| formula | system | functional | remark | result |
|---|---|---|---|---|
| Mo(CH₂CHCH₂)(ads) → Mo(CH₂CCH₂)(ads) + H(ads) on the Mo(321) surface | - | harmonic transition-state theory on optB88-vdW//rev-vdW-DF2 | the same calculation in rev-vdW-DF2 missed its lab check on barriers | log10(k_f/s⁻¹) at 200 °C 5.3; log10(k_f/s⁻¹) at 300 °C 6.6; log10(k_f/s⁻¹) at 400 °C 7.6; log₁₀(k_−1/s⁻¹), reverse step, per site with θ = 1 for each reacting adsorbate, T = 300 °C 4.1 |
| CHOH* → COH* + H* on Al/Rh-terminated RhAl(110) | - | harmonic transition-state theory on r2SCAN+rVV10//rev-vdW-DF2 | the same calculation in rev-vdW-DF2 missed its lab check on barriers | log10(k_f/s⁻¹) at 200 °C 7.6; log10(k_f/s⁻¹) at 300 °C 8.5; log10(k_f/s⁻¹) at 400 °C 9.2; log₁₀(k_−1/s⁻¹), reverse step, per site with θ = 1 for each reacting adsorbate, T = 300 °C 4.6 |
| H atom transfer from adsorbed CH₃CH(CH₃)C(CH₃)CH₃ to the Al-terminated RuAl(100) surface, leaving CH₃C(CH₃)C(CH₃)CH₃* | - | harmonic transition-state theory on rev-vdW-DF2 | this method missed its lab check on barriers | log10(k_f/s⁻¹) at 200 °C 3.6; log10(k_f/s⁻¹) at 300 °C 5.3; log10(k_f/s⁻¹) at 400 °C 6.5; log₁₀(k_−1/s⁻¹), reverse step, per site with θ = 1 for each reacting adsorbate, T = 300 °C 8.4 |
| CCHCHCHCO* dissociation into CHCHCHC* and CO* on Rh(211) | - | harmonic transition-state theory on rev-vdW-DF2 | this method missed its lab check on barriers | log10(k_f/s⁻¹) at 200 °C 6.3; log10(k_f/s⁻¹) at 300 °C 7.6; log10(k_f/s⁻¹) at 400 °C 8.6; log₁₀(k_−1/s⁻¹), reverse step, per site with θ = 1 for each reacting adsorbate, T = 300 °C 1.0 |
| SiCl₄* → SiCl₃* + Cl* on Co/Si-terminated CoSi(100) | - | harmonic transition-state theory on r2SCAN+rVV10//rev-vdW-DF2 | the same calculation in rev-vdW-DF2 missed its lab check on barriers; the slab's lower magnetic state isn't used | log10(k_f/s⁻¹) at 200 °C 5.9; log10(k_f/s⁻¹) at 300 °C 7.1; log10(k_f/s⁻¹) at 400 °C 7.9; log₁₀(k_−1/s⁻¹), reverse step, per site with θ = 1 for each reacting adsorbate, T = 300 °C -3.7; log10 of the reactive sticking coefficient at 300 °C -2.8 |
| Ti(NH₃)Br* → Ti(NH₂)Br* + H* on N/Ti-terminated TiN(100) | - | harmonic transition-state theory on r2SCAN+rVV10//rev-vdW-DF2 | the same calculation in rev-vdW-DF2 missed its lab check on barriers | log10(k_f/s⁻¹) at 200 °C 7.8; log10(k_f/s⁻¹) at 300 °C 8.5; log10(k_f/s⁻¹) at 400 °C 9.0; log₁₀(k_−1/s⁻¹), reverse step, per site with θ = 1 for each reacting adsorbate, T = 300 °C -0.6 |
| H atom transfer from adsorbed CH₃CH to the Al-terminated Al₃Ta(110) surface, leaving CH₂CH* | - | harmonic transition-state theory on RPBE//rev-vdW-DF2 | - | log10(k_f/s⁻¹) at 200 °C 0.2; log10(k_f/s⁻¹) at 300 °C 2.4; log10(k_f/s⁻¹) at 400 °C 3.9; log₁₀(k_−1/s⁻¹), reverse step, per site with θ = 1 for each reacting adsorbate, T = 300 °C 8.0 |
| Ir–CF₃C(O)CC(CF₃)O bond cleavage in adsorbed Ir(CF₃C(O)CC(CF₃)O) on Ir(211), with both fragments staying adsorbed | - | harmonic transition-state theory on optB88-vdW//rev-vdW-DF2 | the same calculation in rev-vdW-DF2 missed its lab check on barriers; the barrier may be too low, as DFT didn't follow the whole path | log10(k_f/s⁻¹) at 200 °C 3.5; log10(k_f/s⁻¹) at 300 °C 5.2; log10(k_f/s⁻¹) at 400 °C 6.3; log₁₀(k_−1/s⁻¹), reverse step, per site with θ = 1 for each reacting adsorbate, T = 300 °C 4.9 |
| H atom transfer from adsorbed SiHCH₃ to the Si-terminated NiSi₂(111) surface, leaving SiCH₃* | - | harmonic transition-state theory on optB88-vdW//rev-vdW-DF2 | the same calculation in rev-vdW-DF2 missed its lab check on barriers | log10(k_f/s⁻¹) at 200 °C 8.9; log10(k_f/s⁻¹) at 300 °C 9.6; log10(k_f/s⁻¹) at 400 °C 10.1; log₁₀(k_−1/s⁻¹), reverse step, per site with θ = 1 for each reacting adsorbate, T = 300 °C 9.1 |
| AlF(a) → Al(a) + F(a) dissociation step on the W(110) facet | - | harmonic transition-state theory on r2SCAN+rVV10//rev-vdW-DF2 | the same calculation in rev-vdW-DF2 missed its lab check on barriers | log10(k_f/s⁻¹) at 200 °C -0.7; log10(k_f/s⁻¹) at 300 °C 1.6; log10(k_f/s⁻¹) at 400 °C 3.2; log₁₀(k_−1/s⁻¹), reverse step, per site with θ = 1 for each reacting adsorbate, T = 300 °C 8.9; log10 of the reactive sticking coefficient at 300 °C 0.0 |
| reaction AlH2(Me-amd)* → AlH(Me-amd)* + H* on Ru(0001) | Me-amd: N,N'-dimethylacetamidinate | harmonic transition-state theory on RPBE//rev-vdW-DF2 | - | log10(k_f/s⁻¹) at 200 °C 12.8; log10(k_f/s⁻¹) at 300 °C 12.9; log10(k_f/s⁻¹) at 400 °C 12.9; log₁₀(k_−1/s⁻¹), reverse step, per site with θ = 1 for each reacting adsorbate, T = 300 °C 13.1; log10 of the reactive sticking coefficient at 300 °C 0.0 |
| decomposition of adsorbed SiH to H and Si adatoms over nickel/silicon-terminated NiSi(111) | - | harmonic transition-state theory on optB88-vdW//rev-vdW-DF2 | the same calculation in rev-vdW-DF2 missed its lab check on barriers | log10(k_f/s⁻¹) at 200 °C 6.9; log10(k_f/s⁻¹) at 300 °C 8.0; log10(k_f/s⁻¹) at 400 °C 8.8; log₁₀(k_−1/s⁻¹), reverse step, per site with θ = 1 for each reacting adsorbate, T = 300 °C 5.6 |
| the reaction SiH3OCH(CH2N(CH3)2)(CH3)* → dmap* + SiH3* on Ni(111) | dmap: 1-dimethylamino-2-propoxide | harmonic transition-state theory on RPBE//rev-vdW-DF2 | the path may rise further; it probably has a faster way to split; only an estimate, as no saddle converged; further bonds break past the saddle; the reactant is unbound in this method, so this means little | log10(k_f/s⁻¹) at 200 °C 10.8; log10(k_f/s⁻¹) at 300 °C 11.0; log10(k_f/s⁻¹) at 400 °C 11.2 |
| scission of surface-bound Co(PF₂)(PF₃) into surface-bound Co(PF₂) and PF₃ on the Al/Co termination of CoAl(110) | - | harmonic transition-state theory on RPBE//rev-vdW-DF2 | the saddle has no imaginary mode on a rigid slab; an earlier saddle may be higher | log10(k_f/s⁻¹) at 200 °C 9.8; log10(k_f/s⁻¹) at 300 °C 10.2; log10(k_f/s⁻¹) at 400 °C 10.5; log₁₀(k_−1/s⁻¹), reverse step, per site with θ = 1 for each reacting adsorbate, T = 300 °C 9.2 |
| CHCHCHCHCH(ads) → CHCHCCHCH(ads) + H(ads) on Si-terminated PtSi(011) (axes b < a < c) | - | harmonic transition-state theory on RPBE//rev-vdW-DF2 | - | log10(k_f/s⁻¹) at 200 °C 3.7; log10(k_f/s⁻¹) at 300 °C 5.2; log10(k_f/s⁻¹) at 400 °C 6.3; log₁₀(k_−1/s⁻¹), reverse step, per site with θ = 1 for each reacting adsorbate, T = 300 °C 4.3 |
| CH₂NCH₂* dissociation to CH₂NCH* and H* on the Mo/N termination of β-Mo₂N(001) | - | harmonic transition-state theory on RPBE//rev-vdW-DF2 | the program warned about an electronic state | log10(k_f/s⁻¹) at 200 °C 9.1; log10(k_f/s⁻¹) at 300 °C 9.8; log10(k_f/s⁻¹) at 400 °C 10.3; log₁₀(k_−1/s⁻¹), reverse step, per site with θ = 1 for each reacting adsorbate, T = 300 °C 7.4 |
| CH₃C(CH)NCCH₃(ads) → CH₃C(CH)N(ads) + CH₃C(ads) on CoSi₂(111) with Si termination | - | harmonic transition-state theory on RPBE//rev-vdW-DF2 | - | log10(k_f/s⁻¹) at 200 °C 5.0; log10(k_f/s⁻¹) at 300 °C 6.5; log10(k_f/s⁻¹) at 400 °C 7.6; log₁₀(k_−1/s⁻¹), reverse step, per site with θ = 1 for each reacting adsorbate, T = 300 °C 6.0 |
| CH₃CH(CH₂)NC(CH₃)NC(CH₂)CH₂* dissociation into CH₃C(N)NC(CH₂)CH₂* and CH₃CHCH₂* on Cu(111) | - | harmonic transition-state theory on RPBE//rev-vdW-DF2 | - | log10(k_f/s⁻¹) at 200 °C -0.9; log10(k_f/s⁻¹) at 300 °C 1.6; log10(k_f/s⁻¹) at 400 °C 3.5; log₁₀(k_−1/s⁻¹), reverse step, per site with θ = 1 for each reacting adsorbate, T = 300 °C 1.7 |
| the reaction SiI3OH* → SiI2OH* + I* on Si-terminated tetragonal MoSi2(112) | - | harmonic transition-state theory on RPBE//rev-vdW-DF2 | the reactant is unbound in this method, so this means little | log10(k_f/s⁻¹) at 200 °C 10.2; log10(k_f/s⁻¹) at 300 °C 10.7; log10(k_f/s⁻¹) at 400 °C 11.1 |
| reaction Ni(dmap)* + H* → Ni* + Hdmap* on Al/Ni-terminated NiAl(110) | Hdmap: 1-dimethylamino-2-propanol, dmap: 1-dimethylamino-2-propoxide | harmonic transition-state theory on r2SCAN+rVV10//rev-vdW-DF2 | the same calculation in rev-vdW-DF2 missed its lab check on barriers | log10 of the forward rate coefficient in s⁻¹ per surface site at 200 °C, for unit coverages of the reactants -7.3; log10 of the forward rate coefficient in s⁻¹ per surface site at 300 °C, for unit coverages of the reactants -3.8; log10 of the forward rate coefficient in s⁻¹ per surface site at 400 °C, for unit coverages of the reactants -1.3; log₁₀(k_−1/s⁻¹), reverse step, per site with θ = 1 for each reacting adsorbate, T = 300 °C 9.9 |
| reaction Ti(CH3)(Cp)* → Ti(CH3)* + (Cp)* on Si-terminated C54-TiSi2(111) | - | harmonic transition-state theory on rev-vdW-DF2 | this method missed its lab check on barriers | log10(k_f/s⁻¹) at 200 °C -0.7; log10(k_f/s⁻¹) at 300 °C 2.0; log10(k_f/s⁻¹) at 400 °C 3.9 |
| CH₃C(CH)O(ads) → CH₃C(C)O(ads) + H(ads) on the Co(0001) surface | - | harmonic transition-state theory on optB88-vdW//rev-vdW-DF2 | the same calculation in rev-vdW-DF2 missed its lab check on barriers | log10(k_f/s⁻¹) at 200 °C 7.6; log10(k_f/s⁻¹) at 300 °C 8.7; log10(k_f/s⁻¹) at 400 °C 9.5; log₁₀(k_−1/s⁻¹), reverse step, per site with θ = 1 for each reacting adsorbate, T = 300 °C 8.9 |
| the reaction Ta(NH3)Cl* → TaCl* + NH3* on N-terminated ε-TaN(10-11) | - | harmonic transition-state theory on RPBE//rev-vdW-DF2 | - | log10(k_f/s⁻¹) at 200 °C 6.5; log10(k_f/s⁻¹) at 300 °C 7.5; log10(k_f/s⁻¹) at 400 °C 8.3; log₁₀(k_−1/s⁻¹), reverse step, per site with θ = 1 for each reacting adsorbate, T = 300 °C 4.0 |
| CH₃CNHCH₃_ad → CH₃CNHCH₂_ad + H_ad on δ-Ni₂Si (100) (Ni-terminated, axes b < a < c) | - | harmonic transition-state theory on rev-vdW-DF2 | this method missed its lab check on barriers | log10(k_f/s⁻¹) at 200 °C 6.1; log10(k_f/s⁻¹) at 300 °C 7.2; log10(k_f/s⁻¹) at 400 °C 8.0; log₁₀(k_−1/s⁻¹), reverse step, per site with θ = 1 for each reacting adsorbate, T = 300 °C 8.2 |
| elementary reaction C₂H₅* → CH₃* + CH₂* on the Sc–Si termination of ScSi(010) (indices for a cell with c < a < b) | - | harmonic transition-state theory on r2SCAN+rVV10//rev-vdW-DF2 | the same calculation in rev-vdW-DF2 missed its lab check on barriers | log10(k_f/s⁻¹) at 200 °C -8.3; log10(k_f/s⁻¹) at 300 °C -4.4; log10(k_f/s⁻¹) at 400 °C -1.6 |
| the reaction Al(Me-amd)* → Al* + Me-amd* on Al-terminated θ-CuAl2(001) precovered with 8.2 N per nm² | 1.46 nm² cell, Me-amd: N,N'-dimethylacetamidinate | harmonic transition-state theory on r2SCAN+rVV10//rev-vdW-DF2 | the same calculation in rev-vdW-DF2 missed its lab check on clean surfaces' barriers; the surface itself rearranges; the saddle has no imaginary mode on a rigid slab; the search may have missed a lower arrangement of the layer; may include a further rebuilding of the surface; the barrier may be too low, as DFT didn't follow the whole path; DFT didn't follow the whole path | log10(k_f/s⁻¹) at 200 °C -1.8; log10(k_f/s⁻¹) at 300 °C 0.3; log10(k_f/s⁻¹) at 400 °C 1.8 |
| reaction Ru(Me-amd)2(CO)2* → Ru(CH3NC(CH3)NCH2)(Me-amd)(CO)2* + H* on Ru/Si-terminated CsCl-type RuSi(110) | Me-amd: N,N'-dimethylacetamidinate | harmonic transition-state theory on optB88-vdW//rev-vdW-DF2 | the same calculation in rev-vdW-DF2 missed its lab check on barriers; no saddle, and the path may rise further | log10(k_f/s⁻¹) at 200 °C 6.5; log10(k_f/s⁻¹) at 300 °C 7.6; log10(k_f/s⁻¹) at 400 °C 8.3; log₁₀(k_−1/s⁻¹), reverse step, per site with θ = 1 for each reacting adsorbate, T = 300 °C -2.5; log10 of the reactive sticking coefficient at 300 °C -2.5 |
| the reaction Al(CH3)Cl* → AlCl* + CH3* on Al-terminated Al3Ti(110) | - | harmonic transition-state theory on optB88-vdW//rev-vdW-DF2 | the same calculation in rev-vdW-DF2 missed its lab check on barriers | log10(k_f/s⁻¹) at 200 °C 7.5; log10(k_f/s⁻¹) at 300 °C 8.4; log10(k_f/s⁻¹) at 400 °C 8.9; log₁₀(k_−1/s⁻¹), reverse step, per site with θ = 1 for each reacting adsorbate, T = 300 °C 11.9 |
| CHC(ads) → C2(ads) + H(ads) on Si-terminated IrSi(011) (axes b < a < c) | - | harmonic transition-state theory on optB88-vdW//rev-vdW-DF2 | the same calculation in rev-vdW-DF2 missed its lab check on barriers | log10(k_f/s⁻¹) at 200 °C -4.3; log10(k_f/s⁻¹) at 300 °C -1.2; log10(k_f/s⁻¹) at 400 °C 1.0; log₁₀(k_−1/s⁻¹), reverse step, per site with θ = 1 for each reacting adsorbate, T = 300 °C 3.5 |
| the reaction CH3NCH* → CH3N* + CH* on Si-terminated NbSi2(10-12) | - | harmonic transition-state theory on RPBE//rev-vdW-DF2 | - | log10(k_f/s⁻¹) at 200 °C 6.2; log10(k_f/s⁻¹) at 300 °C 7.5; log10(k_f/s⁻¹) at 400 °C 8.4; log₁₀(k_−1/s⁻¹), reverse step, per site with θ = 1 for each reacting adsorbate, T = 300 °C -1.3 |
| reaction CH3O* → HCHO* + H* on Si-terminated ZrSi2(021) (axes c < a < b) | - | harmonic transition-state theory on RPBE//rev-vdW-DF2 | - | log10(k_f/s⁻¹) at 200 °C -5.4; log10(k_f/s⁻¹) at 300 °C -2.3; log10(k_f/s⁻¹) at 400 °C -0.2; log₁₀(k_−1/s⁻¹), reverse step, per site with θ = 1 for each reacting adsorbate, T = 300 °C 1.3 |
| Cl atom transfer from adsorbed SiBr₂Cl to the Si-terminated TaSi₂(10-12) surface, leaving SiBr₂* | - | harmonic transition-state theory on r2SCAN+rVV10//rev-vdW-DF2 | the same calculation in rev-vdW-DF2 missed its lab check on barriers | log10(k_f/s⁻¹) at 200 °C 11.4; log10(k_f/s⁻¹) at 300 °C 11.6; log10(k_f/s⁻¹) at 400 °C 11.7; log₁₀(k_−1/s⁻¹), reverse step, per site with θ = 1 for each reacting adsorbate, T = 300 °C 9.4 |